Calculated properties

Within r²SCAN, BeZn$_{2}$STe$_{2}$ (#44) is found to have a maximum zone-centre vibrational frequency of the computational cell of 488.0 cm-1.
Ca2HgP2 (I4/mmm) (on the lattice of Sr2HgP2) was studied in PBEsol+D3, where its theoretical minimum direct energy gap equals 1.067 eV.
Cu$_{2}$HgGeTe$_{2}$SSe (#8) (+2.4% axial strain along [001] at fixed cross-section) was studied in PET-MAD-S 1.6 (machine-learned potential), where its wavenumber of the lowest-lying optical phonon at the Brillouin zone centre (negative if imaginary) equals 29.16 cm-1.
Within GGA-PBEsol, PtAu$_{2}$ (#164) is found to have a basal-plane ρ$_{e}$-ph at 300 K of 3.633 μΩ-cm, a phonon contribution to the c-axis resistivity at 300 K of 3.020 μΩ-cm, an electron-phonon mass enhancement parameter λ of 0.176 and an electron mean free path λ (300 K) of 31.47 nm.
Within HSE, NbWMoO$_{9}$ (#156) is found to have an average volume per atom of 14.4 Å³/atom.
TaPd$_{2}$ (#71) ((100) in-plane biaxial strain of -2.25%) was studied in r2SCAN+rVV10, where its theoretical band gap equals 0.00 eV.
Within GGA-PBEsol, SrSn5 (P6/mmm) (on the lattice of SrIn5) is found to have a wavenumber of the lowest-lying optical phonon at the Brillouin zone centre (negative if imaginary) of 15.77 cm-1.
CdZr$_{3}$N$_{4}$ (#139) was studied in MACE-MPA-0 (machine-learned potential), where its bulk modulus B equals 214 GPa.